Simulation summary

Ge (germanium), substitutional chromium impurity (Cr_Ge), neutral charge state, spin moment 2 μB, defect density 1×10²⁰ cm⁻³ / HSE06 (partly with r²SCAN force constants) + T-matrix and Boltzmann transport (remark: the same calculation in r2SCAN missed its lab check; leaves out scattering by the defect's spin or reorientation; from a small supercell, whose images affect the defect strongly) / LTC at room temperature with the defect modelled solely by its mass difference ΔM 64.7 W m-1 K-1 / lattice thermal conductivity κL at room temperature including only the force-constant perturbation of the defect 37.8 W m-1 K-1
InP (indium monophosphide), potassium dopant on an indium site (K_In), 1×10²⁰ cm⁻³ defects in the -2 charge state, K displaced from the lattice site on relaxation, without phonon–carrier scattering / HSE06 (partly with r²SCAN force constants) + T-matrix and Boltzmann transport (remark: the same calculation in r2SCAN missed its lab check on dopants that give free carriers; the defect's scattering is probably a little low) / lattice thermal conductivity κL at room temperature for a boundary mean free path of 20 nm 3.31 W m-1 K-1 / lattice thermal conductivity κL at room temperature for a boundary mean free path of 100 nm 6.18 W m-1 K-1 / lattice thermal conductivity κL at room temperature for a boundary mean free path of 1000 nm 10.2 W m-1 K-1
rutile tin(IV) oxide (space group P4₂/mnm, no. 136), phosphorus dopant on an oxygen site (P_O), q = +3, P relaxed off-site to a vacancy–interstitial-like geometry, no electron–phonon scattering, defect density 1e20 cm⁻³, isotropic average / PBEsol (partly with r²SCAN force constants) + T-matrix and Boltzmann transport (remark: the same calculation in r2SCAN missed its lab check on dopants that give free carriers) / LTC at room temperature with the defect modelled solely by its mass difference ΔM 37.6 W m-1 K-1
β-trisilicon tetranitride (space group P6₃/m, no. 176), interstitial gold atom (Auᵢ), +1 charge state, 1 × 10²⁰ defects per cm³, excluding phonon scattering by free carriers / HSE06 (partly with r²SCAN force constants) + T-matrix and Boltzmann transport (remark: the same calculation in r2SCAN missed its lab check on dopants that give free carriers; the defect's scattering is probably a little low; this method makes the pure crystal's conductivity far too high) / in-plane (⊥ c) lattice thermal conductivity at room temperature 76.1 W m-1 K-1 / phonon thermal conductivity parallel to the c-axis at room temperature 200 W m-1 K-1
bixbyite diindium trioxide, manganese dopant on an indium site (Mn_In), In site of C2 symmetry, q = +2, 2 unpaired e⁻, no free-carrier scattering / r²SCAN + T-matrix and Boltzmann transport (remark: this method missed its lab check on dopants that give free carriers; the defect's scattering is probably a little low; leaves out scattering by the defect's spin or reorientation; sensitive to a small gap between the defect's levels) / 300 K lattice thermal conductivity at a defect density of 1E17 cm-3 13.4 W m-1 K-1 / lattice thermal conductivity at room temperature for a defect concentration of 1 × 10¹⁸ cm⁻³ 13.4 W m-1 K-1 / lattice heat conductivity for 1 × 10¹⁹ defects per cubic centimeter at room temperature 13.2 W m-1 K-1 / phonon thermal conductivity at room temperature and a defect density of 1 × 10²⁰ cm⁻³ 11.7 W m-1 K-1 / kL (300 K, defect conc. 1e21 cm⁻³) 7.67 W m-1 K-1
3C-carborundum (space group F-43m, no. 216), yttrium dopant on a silicon site (Y_Si), q = +1, 2 unpaired spins, without phonon-carrier scattering / r²SCAN + T-matrix and Boltzmann transport (remark: this method missed its lab check on dopants that give free carriers; the defect's scattering is probably a little low; leaves out scattering by the defect's spin or reorientation; may not be converged in the phonon mesh) / 300 K lattice thermal conductivity at a defect density of 1E17 cm-3 500 W m-1 K-1 / lattice thermal conductivity at room temperature for a defect concentration of 1 × 10¹⁸ cm⁻³ 471 W m-1 K-1 / lattice heat conductivity for 1 × 10¹⁹ defects per cubic centimeter at room temperature 363 W m-1 K-1 / phonon thermal conductivity at room temperature and a defect density of 1 × 10²⁰ cm⁻³ 169 W m-1 K-1
β-gallium sesquioxide, vanadium dopant on a gallium site, octahedrally coordinated Ga site, charge state +2, 1×10²⁰ defects per cm³, excluding scattering by free carriers, lattice constants a > c > b / r²SCAN + T-matrix and Boltzmann transport (remark: this method missed its lab check on dopants that give free carriers; the defect's scattering is probably a little low; the change in the bonds probably reaches beyond the atoms calculated) / a-axis phonon thermal conductivity at room temperature 12.0 W m-1 K-1 / lattice contribution to the thermal conductivity along [010] at room temperature 18.1 W m-1 K-1 / lattice thermal conductivity perpendicular to the ab plane at room temperature 15.3 W m-1 K-1
ZnSe (zinc monoselenide), silicon dopant on a zinc site (Si_Zn), q = +2, without phonon-carrier scattering / PBEsol (partly with r²SCAN force constants) + T-matrix and Boltzmann transport (remark: the same calculation in r2SCAN missed its lab check on dopants that give free carriers; the defect's scattering is probably a little low) / 300 K lattice thermal conductivity at a defect density of 1E17 cm-3 18.1 W m-1 K-1 / lattice thermal conductivity at room temperature for a defect concentration of 1 × 10¹⁸ cm⁻³ 18.1 W m-1 K-1 / lattice heat conductivity for 1 × 10¹⁹ defects per cubic centimeter at room temperature 17.6 W m-1 K-1 / phonon thermal conductivity at room temperature and a defect density of 1 × 10²⁰ cm⁻³ 14.4 W m-1 K-1 / kL (300 K, defect conc. 1e21 cm⁻³) 7.86 W m-1 K-1
diamond (carbon), substitutional strontium impurity (Sr_C), charge state +1, 3 unpaired electrons, free-carrier scattering neglected, defect concentration 1 × 10²⁰ cm⁻³ / PBEsol (partly with r²SCAN force constants) + T-matrix and Boltzmann transport (remark: the same calculation in r2SCAN missed its lab check on dopants that give free carriers; leaves out scattering by the defect's spin or reorientation; from a small supercell, whose images affect the defect strongly) / lattice thermal conductivity κL at room temperature for a boundary mean free path of 20 nm 60.3 W m-1 K-1 / lattice thermal conductivity κL at room temperature for a boundary mean free path of 100 nm 151 W m-1 K-1 / lattice thermal conductivity κL at room temperature for a boundary mean free path of 1000 nm 263 W m-1 K-1
monoclinic HfO2 (space group P21/c), As on Hf's site, charge +1, no free-carrier scattering, averaged over directions / r²SCAN + T-matrix and Boltzmann transport (remark: this method missed its lab check on dopants that give free carriers; the defect's scattering is probably a little low; the host's anharmonic force constants fit less well than usual) / 300 K lattice thermal conductivity at a defect density of 1E17 cm-3 13.0 W m-1 K-1 / lattice thermal conductivity at room temperature for a defect concentration of 1 × 10¹⁸ cm⁻³ 13.0 W m-1 K-1 / lattice heat conductivity for 1 × 10¹⁹ defects per cubic centimeter at room temperature 12.8 W m-1 K-1 / phonon thermal conductivity at room temperature and a defect density of 1 × 10²⁰ cm⁻³ 11.1 W m-1 K-1 / kL (300 K, defect conc. 1e21 cm⁻³) 6.45 W m-1 K-1
AlN (aluminium nitride), chromium dopant on an aluminum site (Cr_Al), neutral charge state, spin moment 3 μB, defect density 1×10²⁰ cm⁻³, orientationally averaged / HSE06 (partly with r²SCAN force constants) + T-matrix and Boltzmann transport (remark: the same calculation in r2SCAN missed its lab check; leaves out scattering by the defect's spin or reorientation; from a small supercell, whose images affect the defect strongly; the force constants are rough) / LTC at room temperature with the defect modelled solely by its mass difference ΔM 240 W m-1 K-1 / lattice thermal conductivity κL at room temperature including only the force-constant perturbation of the defect 169 W m-1 K-1
alpha-aluminum(III) oxide (space group R-3c, no. 167), sulfur dopant on an oxygen site (S_O), q = +4, S relaxed off-site to a vacancy–interstitial-like geometry, no electron–phonon scattering, defect density 1e20 cm⁻³, isotropic average / PBEsol (partly with r²SCAN force constants) + T-matrix and Boltzmann transport (remark: the same calculation in r2SCAN missed its lab check on dopants that give free carriers) / LTC at room temperature with the defect modelled solely by its mass difference ΔM 35.4 W m-1 K-1